HSE06 on r2SCAN geometries run on amorphous indium gallium zinc oxide with an atomic ratio of In:Ga:Zn = 2:3:1, 102 O atoms, defect-free, quenched sample 1 (remark: such values missed their lab check; a learned potential made the glass) finished: all-site mean magnitude of C_Q (e²qQ/h) for ¹⁷O = 4.42 MHz, site-averaged magnitude of the ¹⁷O NMR quadrupolar coupling C_Q (66 sites with 3 metal atoms in the first coordination shell) = 5.16 MHz, site-averaged magnitude of the ¹⁷O NMR quadrupolar coupling C_Q (35 sites with 4 metal atoms in the first coordination shell) = 3.01 MHz
PBE0-D3(BJ)//ωB97X-D3(BJ) run on ionizing collision of an electron with a free ZrCl2I molecule producing ZrCl2 + I⁺ + 2e (remark: not checked against measurements; includes a large, rough spin-orbit shift) finished: thermodynamic threshold energy at 0 K = 14.13 eV
optB88-vdW//rev-vdW-DF2 run on surface reaction SiH4* + Cl* → SiH3* + HCl* on the Si-terminated NbSi2(10-12) surface (remark: the same calculation in rev-vdW-DF2 missed its lab check; only an estimate, as no saddle converged) finished: activation barrier from reactants adsorbed at infinite separation = 1.39 eV
RPBE//rev-vdW-DF2 run on the reaction Rh(cyclo[CCHCHCHCH])(cod)* → Rh(cod)* + cyclo[CCHCHCHCH]* on Rh(111), cod: 1,5-cyclooctadiene finished: activation barrier relative to the adsorbed reactant = 0.54 eV
PBEsol + non-self-consistent spin-orbit coupling on rescaled r2SCAN geometries run on ZrN in Fm-3m, free-standing 0.23 nm thick (100) film, 1 atomic layer, 300 K, current along [001] (remark: not checked against measurements; a slightly lower magnetic state may exist) finished: width-normalised Sharvin conductance G_Sh/W = 4.53 G₀/nm, area-specific ballistic conductance G_bal/A = 1.54 ×10¹⁵ S/m², area-normalized ballistic conductance relative to bulk = 1.46, relative conductivity σ/σ_bulk (constant-τ approximation, same τ for both) = 0.774
harmonic transition-state theory on rev-vdW-DF2 run on CH2CHCHCH2(ads) → CH2CHCHCH(ads) + H(ads) on the Ru(10-15) surface (remark: this method missed its lab check on barriers) finished: log10(k_f/s⁻¹) at 200 °C = 4.3, log10(k_f/s⁻¹) at 300 °C = 5.8, log10(k_f/s⁻¹) at 400 °C = 6.8, lg(k_rev/s⁻¹) at 300 °C, site-normalised, unit coverages = 6.5, log10 γ at 300 °C, γ = reaction probability per gas-surface collision = 0.0
r2SCAN with spin–orbit coupling + Boltzmann transport with a constant relaxation time run on MoB in I41/amd, r2SCAN structure (remark: the same calculation in r2SCAN missed its lab check on Hall coefficients for a constant mean free path) finished: ordinary R_H (B ∥ a, B → 0, 295 K) = -1.23 ×10⁻¹⁰ m³/C, ordinary weak-field Hall coefficient at 295 K with the field along the c axis (negative for electron-like carriers) = -0.338 ×10⁻¹⁰ m³/C, direction-averaged ordinary low-field Hall coefficient R_H at 295 K (negative for electrons) = -0.935 ×10⁻¹⁰ m³/C
RPBE//rev-vdW-DF2 run on the reaction HCN* → CH* + N* on Al/Co-terminated CoAl(110) (remark: not checked against measurements) finished: ΔE of reaction with adsorbates at infinite separation = 0.13 eV
ωB97M-V//ωB97X-D3(BJ) run on the gas-phase dissociation GeMe2I → GeMe2 + I (remark: not checked against measurements; a structure keeps a stray imaginary mode) finished: bond dissociation energy (BDE) at 0 K = 1.78 eV
r2SCAN+rVV10 run on α-cristobalite SiO2(101) with 4.9 single silanols per nm², reaction O-AlEt2* + NH2 → O-AlEt(CH2CH2)* + NH3 (hydrogen abstraction by a radical; following O-H* + AlEt3 → O-AlEt2* + C2H6; the grafted Al is bonded to one O and one OH of the surface), 1.63 nm² cell finished: zero-point energy correction to the activation barrier from the adsorbed state = -0.04 eV, zero-point energy of the transition state relative to that of the isolated reactants = 0.04 eV, zero-point vibrational energy (ZPVE) correction to the energy of reaction, from separated reactants to separated products = 0.03 eV
transition-state theory on r2SCAN+rVV10 run on bare Pt(111), tetrakis(dimethylamido)hafnium adsorbed on a full inhibitor layer of bis(dimethylamino)dimethylsilane (bound by SiMe2(NMe2)2 → SiC6H17N2* + ½ H2; 1.2 per nm²), 1.67 nm² cell (remark: not checked against measurements; with estimated vibrations) finished: Arrhenius activation energy for molecular desorption (250 °C) = 1.66 eV, log10 of the desorption prefactor of the molecularly adsorbed species in s⁻¹ at 250 °C = 23.0, log10 of the molecular desorption rate constant in s⁻¹ at 150 °C = 3.2, log10 of the molecular desorption rate constant in s⁻¹ at 250 °C = 7.0, log10 of the molecular desorption rate constant in s⁻¹ at 350 °C = 9.5
HSE06 hybrid DFT run on InGaZnO4 in P2/m, nearest-neighbor N_{O}–Zn_{Ga} pair, Ga and Zn ordered in rows, charge +3, spin 1/2, on the O site with 1 Ga and 3 In at a mean 2.15 Å, about C1 symmetry, nucleus: Zn with 4 O at 1.88 to 2.07 Å, part of the defect, 2.74 Å from the atom with the most spin (remark: the isotropic part lacks core polarization) finished: ⁶⁷Zn isotropic hyperfine interaction A_iso = 2.76 MHz, axial hyperfine parameter b(⁶⁷Zn) (where A∥ = a + 2b) = 0.54 MHz